Simulation summary

| Formula | Symmetry | Case | Functional | Remark | Result |
|---|---|---|---|---|---|
| BaPtIn2 | Cmcm | r2SCAN structure, axes a < c < b | LAK | - | areal ballistic conductance for transport normal to the (001) plane 0.366 ×10¹⁵ S/m²; areal ballistic conductance for transport normal to the (100) plane 0.342 ×10¹⁵ S/m²; areal ballistic conductance for transport normal to the (010) plane 0.301 ×10¹⁵ S/m²; areal ballistic conductance for transport normal to the (110) plane 0.333 ×10¹⁵ S/m²; areal ballistic conductance for transport normal to the (101) plane 0.340 ×10¹⁵ S/m²; areal ballistic conductance for transport normal to the (011) plane 0.367 ×10¹⁵ S/m² |
| Y3Ge5 | Fdd2 | r2SCAN structure, axes a < c < b | r²SCAN with spin–orbit coupling | - | areal ballistic conductance for transport normal to the (001) plane 0.142 ×10¹⁵ S/m²; areal ballistic conductance for transport normal to the (100) plane 0.205 ×10¹⁵ S/m²; areal ballistic conductance for transport normal to the (010) plane 0.317 ×10¹⁵ S/m²; areal ballistic conductance for transport normal to the (110) plane 0.223 ×10¹⁵ S/m²; areal ballistic conductance for transport normal to the (101) plane 0.207 ×10¹⁵ S/m²; areal ballistic conductance for transport normal to the (011) plane 0.240 ×10¹⁵ S/m² |
| FeB-type TiSi | Pnma | - | r²SCAN with spin–orbit coupling | not checked against measurements | areal ballistic conductance for transport normal to the (111) plane 0.241 ×10¹⁵ S/m²; orientation-averaged ballistic conductance per unit area 0.238 ×10¹⁵ S/m² |
| FeSi-type PtAl | - | - | GGA-PBEsol | not checked against measurements | areal ballistic conductance for transport normal to the (001) plane 0.205 ×10¹⁵ S/m²; areal ballistic conductance for transport normal to the (110) plane 0.200 ×10¹⁵ S/m²; areal ballistic conductance for transport normal to the (111) plane 0.205 ×10¹⁵ S/m²; orientation-averaged ballistic conductance per unit area 0.203 ×10¹⁵ S/m² |
| Chevrel phase CdMo₆Se₈ | - | r2SCAN structure | r²SCAN with spin–orbit coupling | - | areal ballistic conductance for transport normal to the (0001) plane 0.156 ×10¹⁵ S/m²; areal ballistic conductance for transport normal to the (101̄0) plane 0.141 ×10¹⁵ S/m²; areal ballistic conductance for transport normal to the (112̄0) plane 0.139 ×10¹⁵ S/m²; areal ballistic conductance for transport normal to the (101̄1) plane 0.147 ×10¹⁵ S/m² |
| SrNi2Ge | P63/mmc | - | r²SCAN | not checked against measurements | areal ballistic conductance for transport normal to the (0001) plane 0.195 ×10¹⁵ S/m²; areal ballistic conductance for transport normal to the (101̄0) plane 0.877 ×10¹⁵ S/m²; areal ballistic conductance for transport normal to the (112̄0) plane 0.863 ×10¹⁵ S/m²; areal ballistic conductance for transport normal to the (101̄1) plane 0.833 ×10¹⁵ S/m²; orientation-averaged ballistic conductance per unit area 0.697 ×10¹⁵ S/m² |
| LuB4 | P4/mbm | r2SCAN structure | HSE | - | areal ballistic conductance for transport normal to the (001) plane 0.346 ×10¹⁵ S/m²; areal ballistic conductance for transport normal to the (100) plane 0.206 ×10¹⁵ S/m²; areal ballistic conductance for transport normal to the (110) plane 0.201 ×10¹⁵ S/m²; areal ballistic conductance for transport normal to the (101) plane 0.312 ×10¹⁵ S/m²; areal ballistic conductance for transport normal to the (111) plane 0.289 ×10¹⁵ S/m² |
| ScNiB4 | Pbam | r2SCAN structure, axes c < a < b | GGA-PBEsol | - | areal ballistic conductance for transport normal to the (111) plane 0.537 ×10¹⁵ S/m² |
| orthorhombic NiSi | Pmmn | with the a axis shorter than b | r²SCAN | not checked against measurements | areal ballistic conductance for transport normal to the (001) plane 0.600 ×10¹⁵ S/m²; areal ballistic conductance for transport normal to the (100) plane 0.513 ×10¹⁵ S/m²; areal ballistic conductance for transport normal to the (010) plane 0.490 ×10¹⁵ S/m²; areal ballistic conductance for transport normal to the (110) plane 0.505 ×10¹⁵ S/m²; areal ballistic conductance for transport normal to the (101) plane 0.576 ×10¹⁵ S/m²; areal ballistic conductance for transport normal to the (011) plane 0.554 ×10¹⁵ S/m² |
| CaNi2Zn3 | P6/mmm | r2SCAN structure | LAK | - | areal ballistic conductance for transport normal to the (0001) plane 0.697 ×10¹⁵ S/m²; areal ballistic conductance for transport normal to the (101̄0) plane 0.426 ×10¹⁵ S/m²; areal ballistic conductance for transport normal to the (112̄0) plane 0.418 ×10¹⁵ S/m²; areal ballistic conductance for transport normal to the (101̄1) plane 0.694 ×10¹⁵ S/m² |
| HfCo3B2 | P6/mmm | r2SCAN structure | r²SCAN with spin–orbit coupling | the lattice has imaginary phonons at 295 K in one or more functionals | areal ballistic conductance for transport normal to the (0001) plane 0.934 ×10¹⁵ S/m²; areal ballistic conductance for transport normal to the (101̄0) plane 0.377 ×10¹⁵ S/m²; areal ballistic conductance for transport normal to the (112̄0) plane 0.377 ×10¹⁵ S/m²; areal ballistic conductance for transport normal to the (101̄1) plane 0.821 ×10¹⁵ S/m² |
| cubic CaPb₃ | Pm3̄m | r2SCAN structure | r²SCAN | the lattice has imaginary phonons at 295 K in one or more functionals | areal ballistic conductance for transport normal to the (001) plane 0.301 ×10¹⁵ S/m²; areal ballistic conductance for transport normal to the (110) plane 0.324 ×10¹⁵ S/m²; areal ballistic conductance for transport normal to the (111) plane 0.328 ×10¹⁵ S/m² |